First-principles data

substitutional Si on the C site near the SiO2/4H-SiC(1-100) interface, d = 0.2 Å from interface 1 into a-SiO2, first shell 1 O / 3 Si by TASK (remark: one site in one model; one charge is only metastable; includes a wider rearrangement of the stack; the same calculation in HSE06 missed its lab check) => ε(+2/+1) − E_VBM, 4H-SiC -0.92 eV